## PdCs₂C₂ in P3̄m1
r2SCAN results
phonon free energy at 50 K: 51 meV per atom
phonon free energy at 100 K: 43 meV per atom
phonon free energy at 200 K: 16 meV per atom
phonon free energy at 298 K: -20 meV per atom
phonon free energy at 600 K: -171 meV per atom
phonon free energy at 1000 K: -426 meV per atom

## Ti₂CaO₅ in Cmcm
r2SCAN results
wavenumber of the most intense infrared band: 409 1/cm
IR intensity of the most intense mode: 1959 km/mol
infrared intensity sum: 7363 km/mol
maximum polar-mode LO frequency ωLO: 1046 1/cm

## GaScBa₂Te₅ in Cmc2₁
HSE06 results
ε∞: 7.54
RI: 2.75
Δn: 0.194
R (below Eg): 0.217
high-frequency polarizability α∞: 50.4 Å³ per formula unit

## MoSrO₃ in P4/mmm, Sr(3d) photoemission peak, reference: strontium, in space group 225
r2SCAN results
binding energy with respect to EF: 134.34 eV
core-level shift (CLS): 0.14 eV
core-level shift excluding final-state screening: -0.96 eV
final-state contribution to the core-level shift: 1.09 eV